First-principles data

intermetallic LaAuAl [Pnma], axes b < c < a | DFT (r2SCAN) | unit-cell parameter a: 7.738 Å | unit cell dimension b: 4.671 Å | cell parameter along the c axis: 7.688 Å
amorphous multicomponent oxide with In, Ga and Zn cations in a mole ratio of 2:1:3, O atom (bonded to 1 In and 3 Zn; 3.58 Å from the defect) at interstitial H (charge -1; as a hydroxyl; nearest metals Ga at 2.4 Å, Zn at 2.5 Å, Zn at 2.5 Å, In at 2.5 Å and Zn at 2.6 Å) | DFT (r2SCAN) (remark: not checked against measurements; a learned potential made the glass; it may ionize in a larger cell; metals trap two of the electrons, and in HSE06 such forms are almost never as stable as charge +1; includes a lasting rearrangement of the glass; without the cell's charged background, about 0.2 eV higher per unit of positive charge; with the core hole its sign may differ) | initial-state O 1s core-level shift (CLS) from the mean O binding energy in the defect-free film: -0.20 eV | O 1s binding energy shift in the initial-state approximation, relative to the same atom without the defect: -0.19 eV
indium gallium zinc oxide InGaZnO4 [P2/m], Li atom occupying a Zn lattice site, Ga and Zn ordered in rows, charge 0, spin 1/2, about C1 symmetry, nucleus: In with 6 O at 2.14 to 2.26 Å, 3.11 Å from the atom with the most spin | r2SCAN on HSE06 geometries | ¹¹⁵In nuclear quadrupole coupling constant: 200 MHz | atomic spin population (Voronoi partitioning): -0.003 electrons
a-Al2O3 slab with 7.2 surface OH per nm², reaction MoCl5 → MoCl4* + Cl* at a full inhibitor layer of benzotriazole (bound by benzotriazole + OH* → C6H4N3* + H2O; 3.6 per nm²), less one molecule per cell,, 1.11 nm² cell, gas at 10 Pa | transition-state theory on r2SCAN+rVV10 (remark: not checked against measurements; a product has no bond to the surface, and might desorb; an unconfirmed saddle; one patch of a glass that a learned potential made; other bonds change too; the product can fall back, so it assumes a further step that takes 1 s; the slab has a lower form; with estimated vibrations) | log₁₀ of the net reaction rate per surface site (s⁻¹) at 250 °C, side reactions ignored: 2.3 | log₁₀ of the net reaction rate per surface site (s⁻¹) at 400 °C, side reactions ignored: -0.1 | log₁₀ of the net reaction rate per surface site (s⁻¹) at 550 °C, side reactions ignored: -2.6
gas-phase electron-impact dissociative ionization e + SiH(NiPr2) → SiH⁺ + NiPr2 + 2e | ωB97M-V//ωB97X-D3(BJ) (remark: not checked against measurements) | 0 K thermochemical threshold energy: 11.78 eV
cubic GaP, Cu atom occupying a Ga lattice site, charge -2, no free-carrier scattering, 1e20 defects/cm³ | r2SCAN + T-matrix and Boltzmann transport (remark: this method missed its lab check on dopants that give free carriers; the change in the bonds probably reaches beyond the atoms calculated) | lattice thermal conductivity at room temperature with defect scattering from the mass difference only: 102 W m⁻¹ K⁻¹
alpha-N4Si3, Ce atom occupying a Si lattice site, on the 6c site with 4 N neighbours at a mean 1.74 Å | DD-RSH-CAM (remark: less sure for a partly filled d or f shell; not checked against measurements) | (0/-1) charge transition level above the VBM: 3.86 eV | (0/-1) charge transition level below the CBM: 3.39 eV | (-1/-2) charge transition level above the VBM: 6.16 eV | (-1/-2) charge transition level below the CBM: 1.09 eV
Ti-site co-substituted α-PbO2-type TiO2 (1 Al + 1 P, 16-f.u. cell), lowest arrangement found, stress-free, space group P1 | HSE06 on r2SCAN+rVV10 geometries (remark: not checked against measurements; the α-PbO2-type cell's phonons weren't tested) | calculated band-gap energy: 4.09 eV
gaseous Si(NEt2)2, name: bis(diethylamido)silicon | binary-encounter-Bethe (BEB) theory on Hartree-Fock orbitals with an ωB97M-V threshold (remark: not checked against measurements) | total electron ionization cross section at 8 eV: 0.145 Å² | total electron ionization cross section at 10 eV: 0.832 Å² | total electron ionization cross section at 12 eV: 1.86 Å² | total electron ionization cross section at 15 eV: 4.13 Å² | total electron ionization cross section at 20 eV: 10.2 Å² | total electron ionization cross section at 30 eV: 19.4 Å²
reaction Mo((CH3)3CN)2(N(CH3)2)2* → Mo(CH3C(CH2)(CH3)N)((CH3)3CN)(N(CH3)2)2* + H* on Mo(321) precovered with 5.4 Al per nm², 1.67 nm² cell | r2SCAN+rVV10//rev-vdW-DF2 (remark: the same calculation in rev-vdW-DF2 missed its lab check on clean surfaces' barriers; the clean surface was searched harder than the layer) | TS energy shift, covered minus clean surface, gas-referenced: 2.13 eV
amorphous In-Zn oxide (In:Zn = 1:3), O atom (neighbours Zn at 1.95 Å (which has 3 O), Zn at 1.98 Å (4 O), Zn at 2.10 Å (3 O), In at 2.22 Å (6 O), Zn at 2.41 Å (4 O); 2.23 Å from the defect) at an O vacancy holding one H (charge -1; as H on metal; the missing O was bonded to 4 Zn; nearest metals Zn at 1.3 Å, Zn at 1.7 Å, Zn at 1.7 Å, Zn at 2.8 Å and In at 3.3 Å) | HSE06 on r2SCAN geometries (remark: such values missed their lab check; a learned potential made the glass; it may ionize in a larger cell; metals trap two of the electrons, and in HSE06 such forms are almost never as stable as charge +1; includes a lasting rearrangement of the glass; the sign means little, as η is near 1) | electric quadrupole coupling constant C_Q of the O-17 nucleus: -1.94 MHz | EFG asymmetry parameter η: 0.91
clean TiN(100), reaction [CHO2]* + MoO2Cl2 → Cl* + [CHO2]MoO2Cl* at a full inhibitor layer of HCOOH (bound by HCOOH → CHO2* + ½ H2; 5.6 per nm²), 1.78 nm² cell, gas at 10 Pa | transition-state theory on r2SCAN+rVV10 (remark: not checked against measurements; from a constrained structure, not a true saddle; in the adsorbed product the ligand only bridges to the surface; the constraint may raise the top; with estimated vibrations) | log10(k_rev/s⁻¹) at 400 °C: 8.6
gas-phase dissociative electron attachment e⁻ + RuCpMe(CO) → RuCp(CO) + CH3⁻ | ωB97M-V//ωB97X-D3(BJ) (remark: not checked against measurements) | 0 K thermochemical threshold energy: 2.44 eV
CaRu2Ge2 [I4/mmm], r2SCAN structure | r2SCAN + SOC + Boltzmann transport with a constant mean free path (remark: the same calculation in r2SCAN missed its lab check; so anisotropic that a polycrystal's value can lie far from the mean) | apparent Hall density at T = 295 K based on the magnitude of the average RH: 0.787 ×10²² cm⁻³ | 295 K Hall mobility per nm of MFP: 3.33 cm2/V·s
Pca2_1 HfO2 (111) slab in vacuum (5 cation layers), polar axis c, with 3 H2O taken up on each face and 1 × (H⁺ taken off on the positive face and H⁺ added on the negative face) per 45 Å² cell | r2SCAN+rVV10 (remark: not checked against measurements) | average cation–OH bond length for 2-fold coordinated OH on the negative polar surface: 2.18 Å | average net Bader charge of 2-fold cation-coordinated OH at the negative polar surface: -0.69 e | mean bond distance to the cation for 1-coordinate H2O on the negatively polarised face: 2.34 Å | Bader charge averaged over H2O species bonded to 1 cation at the surface with negative bound charge: 0.01 e
dissociation of adsorbed Al(CH3CH(CH2)CH3)(Me-amd) into Al(CH3CH(CH2)CH3)* and Me-amd* on Al/Sc-terminated Al3Sc(111), Me-amd: N,N'-dimethylacetamidinate | harmonic transition-state theory on optB88-vdW//rev-vdW-DF2 (remark: the same calculation in rev-vdW-DF2 missed its lab check on barriers; DFT didn't follow the whole path) | log10 of the forward rate constant in s⁻¹ at 200 °C: 7.4 | log10 of the forward rate constant in s⁻¹ at 300 °C: 8.1 | log10 of the forward rate constant in s⁻¹ at 400 °C: 8.6 | log10 of the reverse rate constant in s⁻¹ at 300 °C, per site at unit coverages: 9.5
rearranged form of amorphous SiO2 with F, one impact of a neutral 50 eV Ar atom, incident along the normal, aimed at a point 0.1 Å from the middle of the widest gap between the top atoms, on a line that passes 1.84 Å from F 0.5 Å below the top and 1.56 Å from O 1.2 Å below the top, slab at 0 K | r2SCAN molecular dynamics (remark: one trajectory, not a mean; a learned potential made the glass) | kinetic energy of the remaining atoms at the end of the simulation (254 fs): 14.54 eV | increase in potential energy at the end of the 254 fs run: 24.32 eV | total energy absorbed by the damping that represents the bulk at the final time of 254 fs: 11.94 eV
rutile O2Ti [P42/mnm], complex of an Al atom occupying a Ti lattice site and an O monovacancy, charge 0, spin 1/2, about C1 symmetry, nucleus: Ti with 6 O at 1.86 to 2.04 Å, 2.8 Å from the atom with the most spin | r2SCAN on HSE06 geometries (remark: not checked against measurements) | e²qQ/h of ⁴⁷Ti: 27.3 MHz
H* on Al-terminated RuAl(100) with F preadsorbed at a coverage of 13.0 nm⁻², 1.07 nm² cell | RPBE//rev-vdW-DF2 (remark: the same calculation in rev-vdW-DF2 missed its lab check on clean surfaces; the surface itself rearranges) | formation energy E_f with respect to gaseous H2: -0.22 eV | adsorption energy difference from the bare surface (positive if weaker): -0.06 eV
N dangling bond bonded to three Ga, close to the interface of Si3N4 on polar GaN faces, 0.8 Å into the GaN from interface 2, the N face, (000-1), of GaN against Si3N4, total charge 0, reaction: N-H + H′2 → N-H′ + HH′ | RPBE (remark: one path at one site in one model; an end point may not be fully relaxed; more than one step, with one saddle converged; not checked against measurements) | backward barrier: 0.60 eV
thermal Ir ALD on Ir(111) with (MeCp)Ir(CHD) as the precursor, O2 as the first co-reactant and CH3OH as the second, doses: 10 Pa for 2 s then 100 Pa for 10 s then 100 Pa for 10 s, with 5 s purges, chd: 1,3-cyclohexadiene | a mean-field microkinetic model on rev-vdW-DF2 (worse than guessing on published processes) (remark: this model missed its lab check; the model has no sink for the precursor's carbon, so any that stays limits growth; no growth of Ir, with solid C favoured; that may be false, as this functional puts deposition too far uphill) | net growth per cycle (GPC) of Ir at 100 °C: 0.017 atoms/nm²
perovskite-type SrTiO3 in which hafnium replaces 1 of the titanium atoms in 4 formula units, stress-free, space group P1, pseudocubic axes a ≤ b ≤ c | r2SCAN+rVV10 (remark: not checked against measurements; its symmetry isn't settled; from finite fields, so perhaps 2-3% low) | aa component of the electronic dielectric tensor: 5.06 | electronic dielectric constant ε∞ along b: 5.06 | ε∞ along c: 4.94
gaseous Zn(dmae)2, name: bis(2-dimethylaminoethoxo)zinc | ωB97M-V//ωB97X-D3(BJ) (remark: not checked against measurements) | vertical IP: 8.17 eV | adiabatic ionization potential with rearrangement of the cation: 7.40 eV
a single Ru adatom on W(110) with Bi in a quarter of its top layer | r2SCAN+rVV10 (remark: probably depends on the cell's size; the added element's arrangement is assumed) | nearest W neighbor distance in the transition-state geometry of the most favorable hop: 2.21 Å | adatom z coordinate at the saddle point of the easiest hop, with the clean surface's topmost atom at z = 0: 0.72 Å | Bader charge at the saddle point of the lowest-barrier hop: -0.41 e | abs(ms) of the adatom from Hirshfeld partitioning, saddle point of the lowest-barrier hop: 0.00 μ_B